bare Rh(100) following bromine adsorption, 7.0 × 10¹⁴ cm⁻² Br added, surface unit cell of 1.15 nm²
functional: r²SCAN+rVV10
remark: its electronic state is in doubt; r2SCAN+rVV10's magnetism here may be an artefact
average Bader charge, before surface modification, on surface Rh atoms that receive 2 added Br: -0.04 e
avg. Bader partial charge, surface Rh carrying 2 added Br, after modification: 0.12 e
initial mean bond distance to back-bonded Rh neighbors, intact bonds, for surface Rh that takes up 2 added Br: 2.650 Å
post-modification average Rh–Rh back-bond distance (unbroken bonds) at surface Rh sites with 2 added Br: 2.666 Å

initially bare Nb(110), after adsorbing 26.1 F per nm², 0.92 nm² cell
functional: r²SCAN+rVV10
remark: a rebuilt layer, which a real surface needn't reach
average Bader charge, before surface modification, on surface Nb atoms that receive 3 added F: -0.11 e
avg. Bader partial charge, surface Nb carrying 3 added F, after modification: 0.67 e
initial mean bond distance to back-bonded Nb neighbors, intact bonds, for surface Nb that takes up 3 added F: 2.826 Å
post-modification average Nb–Nb back-bond distance (unbroken bonds) at surface Nb sites with 3 added F: 2.840 Å

initially pristine α-MoO$_3$(010) with HCl adsorbed at 7.0 nm⁻², surface unit cell of 1.29 nm²
functional: r²SCAN+rVV10
remark: a rebuilt layer, which a real surface needn't reach; the slab may be too thin
average Bader charge before modification on lifted surface O bonded to 2 added H: -0.96 e
Bader charge after modification (mean), lifted surface O bonded to 2 added H: -1.24 e

GaN(10$\bar{1}$0) with one F on each top Ga and one H on each top N, after 6.1 N per nm² are each replaced by 3 F, surface unit cell of 0.99 nm²
functional: r²SCAN+rVV10
average Bader charge, before surface modification, on surface Ga atoms that receive 2 added F: 1.69 e
avg. Bader partial charge, surface Ga carrying 2 added F, after modification: 1.84 e
mean interatomic distance, prior to modification, along the Ga–N back bonds that stay intact, for surface Ga binding 2 added F: 1.944 Å
mean d(Ga–N) of intact back bonds, post-modification, surface Ga with 2 added F: 1.936 Å

initially clean GaAs(110) after adsorption of 8.9 Br atoms per nm², surface unit cell of 1.35 nm²
functional: r²SCAN+rVV10
remark: a rebuilt layer, which a real surface needn't reach
average Bader charge before modification on lifted surface As bonded to 1 added Br: -0.63 e
Bader charge after modification (mean), lifted surface As bonded to 1 added Br: 0.40 e

bare Au(111) following fluorine adsorption, 10.3 × 10¹⁴ cm⁻² F added, surface unit cell of 0.87 nm²
functional: r²SCAN+rVV10
remark: a rebuilt layer, which a real surface needn't reach
average Bader charge before modification on lifted surface Au bonded to 2 added F: -0.04 e
Bader charge after modification (mean), lifted surface Au bonded to 2 added F: 0.73 e
mean Au–Au back-bond length before modification (intact bonds, lifted surface Au bonded to 2 added F): 2.900 Å
bond length d$_{avg}$ after modification (unbroken backbonds to Au neighbors, lifted surface Au coordinated to 2 added F): 3.096 Å

initially clean, siloxane-terminated α-quartz SiO$_2$(0001) with 7.0 O/nm² replaced by Cl (2 Cl per O), surface unit cell of 1.44 nm²
functional: r²SCAN+rVV10
remark: a rebuilt layer, which a real surface needn't reach
average Bader charge before modification on lifted surface Si bonded to 3 added Cl: 3.35 e
Bader charge after modification (mean), lifted surface Si bonded to 3 added Cl: 3.13 e
average length on the unmodified surface of the back bonds to O that stay intact, for surface Si later lifted and bonded to 3 added Cl: 1.610 Å
⟨d(Si–O)⟩ after modification (unbroken back bonds, lifted surface Si bound to 3 added Cl): 1.616 Å

N/NiSi(010) (coverage 7.1 atoms nm⁻², clean starting surface, Pnma cell with b shortest), surface unit cell of 1.13 nm²
functional: r²SCAN+rVV10
remark: a rebuilt layer, which a real surface needn't reach; the starting surface has a lower form
average Bader charge, before surface modification, on surface Si atoms that receive 2 added N: 0.29 e
avg. Bader partial charge, surface Si carrying 2 added N, after modification: 1.98 e
average length of intact back bonds to Ni and Si before modification, for surface Si that bonds to 2 added N: 2.334 Å
average length of intact back bonds to Ni and Si after modification, for surface Si bonded to 2 added N: 2.444 Å

initially bare rutile TiO2(110), after replacing 2.6 O per nm² by S, surface unit cell of 1.15 nm²
functional: r²SCAN+rVV10
remark: sensitive to the slab's thickness
average Bader charge, before surface modification, on surface Ti atoms that receive 1 added S: 2.34 e
avg. Bader partial charge, surface Ti carrying 1 added S, after modification: 2.25 e
mean interatomic distance, prior to modification, along the Ti–O back bonds that stay intact, for surface Ti binding 1 added S: 1.997 Å
mean d(Ti–O) of intact back bonds, post-modification, surface Ti with 1 added S: 1.961 Å

initially bare 4H-SiC(11$\bar{2}$0) after adsorption of 3.7 I per nm², surface unit cell of 1.07 nm²
functional: r²SCAN+rVV10
average Bader charge, before surface modification, on surface C atoms that receive 1 added I: -2.78 e
avg. Bader partial charge, surface C carrying 1 added I, after modification: -2.18 e
mean interatomic distance, prior to modification, along the C–Si back bonds that stay intact, for surface C binding 1 added I: 1.799 Å
mean d(C–Si) of intact back bonds, post-modification, surface C with 1 added I: 1.898 Å

initially bare hexagonal La2O3(0001), after adsorbing 11.6 HF per nm², 1.20 nm² cell
functional: r²SCAN+rVV10
remark: a rebuilt layer, which a real surface needn't reach
average Bader charge, before surface modification, on surface La atoms that receive 3 added F: 2.08 e
avg. Bader partial charge, surface La carrying 3 added F, after modification: 2.18 e
mean interatomic distance, prior to modification, along the La–O back bonds that stay intact, for surface La binding 3 added F: 2.449 Å
mean d(La–O) of intact back bonds, post-modification, surface La with 3 added F: 2.456 Å

Si(111), with one F on each top Si atom, after adsorbing 10.4 F per nm², 1.15 nm² cell
functional: r²SCAN+rVV10
remark: a rebuilt layer, which a real surface needn't reach
average Bader charge, before surface modification, on surface Si atoms that receive 1 added F: 0.00 e
avg. Bader partial charge, surface Si carrying 1 added F, after modification: 0.86 e
initial mean bond distance to back-bonded Si neighbors, intact bonds, for surface Si that takes up 1 added F: 2.348 Å
post-modification average Si–Si back-bond distance (unbroken bonds) at surface Si sites with 1 added F: 2.375 Å

initially clean InP(110) after adsorption of 24.5 O atoms per nm², surface unit cell of 1.47 nm²
functional: r²SCAN+rVV10
remark: a rebuilt layer, which a real surface needn't reach
average Bader charge, before surface modification, on surface In atoms that receive 1 added O: 0.93 e
avg. Bader partial charge, surface In carrying 1 added O, after modification: 1.29 e
mean interatomic distance, prior to modification, along the In–P back bonds that stay intact, for surface In binding 1 added O: 2.563 Å
mean d(In–P) of intact back bonds, post-modification, surface In with 1 added O: 2.528 Å

TiO$_2$-terminated (001) surface of tetragonal SrTiO$_3$, bare before adsorbing 5.0 HBr per nm², surface unit cell of 1.21 nm²
functional: r²SCAN+rVV10
remark: a rebuilt layer, which a real surface needn't reach
average Bader charge before modification on lifted surface O bonded to 2 added H: -1.25 e
Bader charge after modification (mean), lifted surface O bonded to 2 added H: -1.23 e
average length on the unmodified surface of the back bonds to Ti that stay intact, for surface O later lifted and bonded to 2 added H: 1.860 Å
⟨d(O–Ti)⟩ after modification (unbroken back bonds, lifted surface O bound to 2 added H): 2.121 Å

Ge(100)-(2×1), with one H on each dimer atom, after adsorbing 1.6 HF per nm², 1.28 nm² cell
functional: r²SCAN+rVV10
remark: a rebuilt layer, which a real surface needn't reach
average Bader charge, before surface modification, on surface Ge atoms that receive 1 added H: 0.31 e
avg. Bader partial charge, surface Ge carrying 1 added H, after modification: 0.63 e
initial mean bond distance to back-bonded Ge neighbors, intact bonds, for surface Ge that takes up 1 added H: 2.447 Å
post-modification average Ge–Ge back-bond distance (unbroken bonds) at surface Ge sites with 1 added H: 2.435 Å

bare Ir(100) following bromine adsorption, 10.2 × 10¹⁴ cm⁻² Br added, surface unit cell of 1.18 nm²
functional: r²SCAN+rVV10
average Bader charge, before surface modification, on surface Ir atoms that receive 1 added Br: -0.06 e
avg. Bader partial charge, surface Ir carrying 1 added Br, after modification: 0.12 e
initial mean bond distance to back-bonded Ir neighbors, intact bonds, for surface Ir that takes up 1 added Br: 2.673 Å
post-modification average Ir–Ir back-bond distance (unbroken bonds) at surface Ir sites with 1 added Br: 2.686 Å